Simulation summary

With r2SCAN, we obtain for TiSn₃C₄ (space group P3m1, No. 156) an E_f of 0.46 eV per atom.
With HSE06, we obtain for Be₃Zn₂SeTe₄ (space group R3m, No. 160) a calculated energy band gap of 2.21 eV.
Calculations on HgHf2Ti (space group P4/mmm) with r2SCAN yield an E_f of -0.07 eV per atom.
With r2SCAN, we obtain for VCu3 (space group I4/mmm) (on the lattice of VNi3) (remark: without LO-TO splitting) a highest-frequency Γ mode without LO–TO splitting of 336 cm⁻¹.
With optB86b-vdW, we obtain for Ba2RuZnO6 (space group Fm-3m) (remark: not the ground state) a net magnetization of 0.20 Bohr magnetons per atom.
Calculations on scheelite strontium tungstate with PBEsol yield an E_f of -2.71 eV per atom. Experimentally, it has a formation enthalpy of -1639.7 kJ/mol (tetragonal, 298 K).
Calculations on NbCu5 (space group Cmmm) with r2SCAN+rVV10 yield a mean density of states in a window of roughly ±0.2 eV centred on EF of 0.369 states/eV per atom.
Calculations on aluminum phosphide (space group P4₂/mnm, No. 136) (constrained to the AlAs lattice) with PET-OMat-S (machine-learned potential) yield a lowest zone-center optical phonon frequency (negative if imaginary) of 80.70 cm⁻¹.
Calculations on HfTaIr₂ (space group Pm, No. 6) with LDA yield a V/N of 16.2 A^3/atom.
With rVV10, we obtain for HfZrSe₂Te₂ (space group P3̄m1, No. 164) a mean density of states in a window of roughly ±0.2 eV centred on EF of 0.267 states/eV per atom, a shear modulus (VRH average) of 20.37 GPa, a Hill-averaged Young's modulus of 50.21 GPa, an elastic modulus C11 of 82.70 GPa, an elastic modulus C12 of 16.64 GPa and an elastic modulus C13 of 12.73 GPa.
With r2SCAN, we obtain for Mg₂GaPN₄ (space group Pmn2₁, No. 31) (ε_biax = -1.6% in the (001) plane) a V/N of 10.7 A^3/atom.
With PBEsol, we obtain for manganese (space group R3̄m, No. 166) (external pressure of 5 GPa) a mean density of states in a window of roughly ±0.2 eV centred on EF of 1.358 states/eV per atom and a mean carrier speed at the Fermi energy of 3.005 10⁵ m/s.
Calculations on YScAg₂S₄ (space group Cmm2, No. 35) with HSE12s yield a directionally averaged hole effective mass (harmonic mean) of 0.574 m₀, a shear modulus (VRH average) of 35.40 GPa, a Hill-averaged Young's modulus of 91.36 GPa, a maximum phonon frequency at Γ (simulation cell) of 321.1 cm⁻¹, an alloy formation enthalpy from the P4̄21m parent compounds YAgS₂ and ScAgS₂ of 4.809 meV/atom and a polycrystalline Poisson's ratio ν (Hill average) of 0.290.
With r2SCAN, we obtain for HfCdGa₂ (space group P4/mmm, No. 123) a mean density of states in a window of roughly ±0.2 eV centred on EF of 0.299 states/eV per atom and a mean carrier speed at the Fermi energy of 8.159 10⁵ m/s.
With HSE06, we obtain for MgNiCuZn (space group F4̄3m, No. 216) a calculated energy band gap of 0.00 eV.
With HSE06, we obtain for MgPt₃Ag₂ (space group P3̄m1, No. 164) a lowest zone-center optical phonon frequency (negative if imaginary) of 64.33 cm⁻¹.
With HSE06, we obtain for Lu2In2GaN5 (space group R-3m) a calculated energy band gap of 2.29 eV.
Calculations on HfZrCu₂ (space group P4mm, No. 99) with LDA yield a mean density of states in a window of roughly ±0.2 eV centred on EF of 0.538 states/eV per atom and a mean carrier speed at the Fermi energy of 5.050 10⁵ m/s.
Calculations on TiV₃ (space group Fm3̄m, No. 225) with r2SCAN+SOC yield a mean density of states in a window of roughly ±0.2 eV centred on EF of 1.813 states/eV per atom and a mean carrier speed at the Fermi energy of 3.363 10⁵ m/s.
With WC, we obtain for Ti₃CuAl₂ (space group Pm, No. 6) a mean density of states in a window of roughly ±0.2 eV centred on EF of 0.706 states/eV per atom.
Calculations on ZnSc₂SnN₄ (space group I4̄, No. 82) with r2SCAN+D3(BJ) (remark: doubtful) yield a directionally averaged hole effective mass (harmonic mean) of 2.286 m₀.
Calculations on TiCoCuIn (space group F4̄3m, No. 216) with AM05 yield a mean density of states in a window of roughly ±0.2 eV centred on EF of 0.962 states/eV per atom and a mean carrier speed at the Fermi energy of 2.350 10⁵ m/s.
Calculations on Hf₃ScP₄ (space group P3m1, No. 156) with SevenNet-l3i5 (machine-learned potential) yield an E_f of -1.35 eV per atom.
Calculations on Ta5VPd4 (space group Cmmm) with r2SCAN yield an E_f of -0.29 eV per atom.
With PBEsol+D3, we obtain for BaMgTe₂ (space group Pnma, No. 62) (remark: doubtful: it includes the strain energy of another functional's geometry) an E_f of -1.31 eV per atom.
Calculations on GaInAsSb (space group Pmm2, No. 25) with PET-OMAD-S (machine-learned potential) yield a B0 of 50 GPa.
With SevenNet-0 (machine-learned potential), we obtain for Hf₃ZrN₂ (space group Amm2, No. 38) an E_f of -1.28 eV per atom.
Calculations on MgIrZn (space group Imma, No. 74) with optB86b-vdW yield a mean density of states in a window of roughly ±0.2 eV centred on EF of 0.558 states/eV per atom.
With r2SCAN, we obtain for ZrCoNiZn (space group F-43m) (+1% uniaxial strain along [111]) a V/N of 13.7 A^3/atom.
With MACE-MPA-0 (machine-learned potential), we obtain for TaMo₅Ir₂ (space group P4̄m2, No. 115) an E_f of -0.17 eV per atom.
Calculations on Mg₂Hf₄CN (space group P3̄m1, No. 164) with LDA yield a mean density of states in a window of roughly ±0.2 eV centred on EF of 0.619 states/eV per atom.
Calculations on HgSnSe (space group Cmme, No. 67) (ε_biax = +1% in the (001) plane) with rVV10 (remark: without LO-TO splitting) yield a highest-frequency Γ mode without LO–TO splitting of 141 cm⁻¹.